Calculations on CeTiAsO2 (space group Cmcm) with HSE06 yield a sizes of the largest moments within atomic spheres (Ce) of 0.94 μB. Calculations on CaNiC$_2$O$_6$ (space group R-3) with HSE06 yield a sizes of the largest moments within atomic spheres (Ni) of 1.75 μB. Calculations on La6SnO12 (space group P-1) with HSE06 yield a sizes of the largest moments within atomic spheres (O) of 0.47 μB. With HSE06, we obtain for Cr2Te4O11 (space group P21/c) a sizes of the largest moments within atomic spheres (Cr) of 2.43 μB. Calculations on Mn$_6$OF$_{11}$ (space group Amm2) with HSE06 yield a sizes of the largest moments within atomic spheres (Mn) of 4.25 μB and a sizes of the largest moments within atomic spheres (O) of 0.15 μB. With HSE06, we obtain for BaFeB$_2$O$_6$ (space group P-1) a sizes of the largest moments within atomic spheres (Fe) of 3.50 μB. Calculations on V$_{10}$Mg$_9$O$_{24}$ (space group P-1) with HSE06 yield a sizes of the largest moments within atomic spheres (V) of 1.56 μB. Calculations on InCrF3 (space group C2/m) with HSE06 yield a sizes of the largest moments within atomic spheres (Cr) of 3.19 μB. With HSE06, we obtain for Rb3KFe2O8 (space group P-3m1) a sizes of the largest moments within atomic spheres (Fe) of 1.45 μB. With HSE06, we obtain for PdAgCl$_4$ (space group P-1) a sizes of the largest moments within atomic spheres (Ag) of 0.39 μB and a sizes of the largest moments within atomic spheres (Cl) of 0.12 μB. With HSE06, we obtain for NbTa$_2$Te$_2$Se$_4$ (space group P3m1) a sizes of the largest moments within atomic spheres (Nb) of 0.62 μB and a sizes of the largest moments within atomic spheres (Ta) of 0.51 μB. With HSE06, we obtain for V$_6$MgO$_5$F$_{19}$ (space group P1) a sizes of the largest moments within atomic spheres (V) of 0.74 μB. With HSE06, we obtain for Cs2NiICl6 (space group I4/mmm) a sizes of the largest moments within atomic spheres (Ni) of 1.34 μB and a sizes of the largest moments within atomic spheres (I) of 0.13 μB. Calculations on TiCr$_2$La$_2$RaO$_9$ (space group Cmmm) with HSE06 yield a sizes of the largest moments within atomic spheres (Cr) of 2.38 μB. Calculations on Cs4(O2)6Br (space group Im-3) with HSE06 yield a sizes of the largest moments within atomic spheres (O) of 0.16 μB. Calculations on VNa$_6$Br$_6$Cl$_2$ (space group Fm-3m) with HSE06 yield a sizes of the largest moments within atomic spheres (V) of 2.62 μB. Calculations on HfK$_6$F$_{12}$ (space group R-3) with HSE06 yield a sizes of the largest moments within atomic spheres (F) of 0.34 μB. Calculations on FeSiO3 (space group C2/c) with HSE06 yield a sizes of the largest moments within atomic spheres (Fe) of 3.52 μB. With HSE06, we obtain for Mn$_2$LaCa$_2$O$_7$ (space group Cmcm) a sizes of the largest moments within atomic spheres (Mn) of 3.01 μB. With HSE06, we obtain for ScCrF5 (space group P21/c) a sizes of the largest moments within atomic spheres (Cr) of 3.08 μB. With HSE06, we obtain for CuCeLiCl$_6$ (space group P-1) a sizes of the largest moments within atomic spheres (Ce) of 0.97 μB and a sizes of the largest moments within atomic spheres (Cu) of 0.68 μB. Calculations on Th3VN6 (space group Cmc21) with HSE06 yield a sizes of the largest moments within atomic spheres (N) of 0.38 μB. Calculations on Rb2MoOBr5 (space group I4mm) with HSE06 yield a sizes of the largest moments within atomic spheres (Mo) of 0.40 μB. With HSE06, we obtain for Li(O2)4 (space group R-3m) a sizes of the largest moments within atomic spheres (O) of 0.55 μB.